Calculated properties

[r2SCAN+rVV10] In₂La₂I [P6₃/mmc]: net spin moment = 0.0 μB/atom
[r2SCAN+rVV10] AlLa₃Cl₂ [P4/mmm]: calculated density = 4.00 g/cm^3, E_coh per atom = 4.40 eV atom⁻¹, DOS at the Fermi level = 0.491 per eV per atom
[r2SCAN meta-GGA] InRhNbLi [F4̄3m]: atomic volume = 16 Å³/atom
[DFT (PBEsol)] PdAu2O4 [P4/m]: formation energy per atom = -0.3 eV atom⁻¹
[r2SCAN meta-GGA] potassium chloroplatinite (K₂PtCl₄) [P4/mmm]: calculated density = 3.38 g/cm^3, formation energy with respect to competing phases = -6 meV/atom, E_coh per atom = 3.38 eV atom⁻¹; vs experiment: density = 3.38 g/cm³ (tetragonal, 298 K)
[r2SCAN meta-GGA] LaSb₂O₄Cl [P4/mmm]: atomic volume = 17 Å³/atom
[r2SCAN meta-GGA] InNi₄Y [F4̄3m]: atomic volume = 14 Å³/atom
[HSE06 hybrid DFT] MgZn(SeO3)2 [P21/c]: calculated E_g = 5.2 eV